[r2SCAN meta-GGA] tetragonal ordered Mg₀.₅Cd₀.₅SiP₂ (I4̄): one-dimensional r.m.s. amplitude of vibration of magnesium atoms at 0 K = 0.060 Å, one-dimensional r.m.s. amplitude of vibration of cadmium atoms at 0 K = 0.044 Å, one-dimensional r.m.s. amplitude of vibration of silicon atoms at 0 K = 0.048 Å, one-dimensional r.m.s. amplitude of vibration of phosphorus atoms at 0 K = 0.049 Å
[r2SCAN meta-GGA] tetragonal Ca₂MgF₆ (P4₂/mnm), at 600 kelvin: cubic-to-harmonic force ratio in percent at classical thermal displacements = 29, percent of heat-carrying phonon scattering due to four-phonon processes = 21, Wigner coherence term as a percentage of total κ_L = 32
[r2SCAN+U] Co4Nb2O9 (P-3c1), at 600 K: phonon thermal conductivity = 2.6 W/mK, monoisotopic lattice thermal conductivity = 2.6 W/mK, lattice contribution to the thermal conductivity with 100 nm grains = 2.3 W/mK, thermal diffusivity of the lattice = 0.72 mm²/s, constant-volume heat capacity = 3.54 MJ/(m³ K), heat-capacity-weighted anharmonic linewidth-to-frequency ratio in percent = 7.5
[r2SCAN+SOC] N2H9InP2O8 (Fdd2), electrons: thermoelectric power (TEP) at 300 K with doping of 1e+18 per cubic centimetre = -395 μV/K, thermoelectric power (TEP) at 300 K with doping of 1e+19 per cubic centimetre = -204 μV/K, thermoelectric power (TEP) at 300 K with doping of 1e+20 per cubic centimetre = -63 μV/K